Computed values

compound & symmetry & method & result \\
\hline
potassium lead osmium oxide KPb$_2$OsO$_6$ & P2$_1$/c, #14 & r²SCAN & average Bader volume of K 18.5 Å3; average Bader volume of Pb 21.8 Å3; average Bader volume of Os 9.6 Å3; average Bader volume of O 13.9 Å3 \\
PrAs2 & P21/c & r²SCAN & average Bader volume of Pr 20.8 Å3; average Bader volume of As 26.5 Å3 \\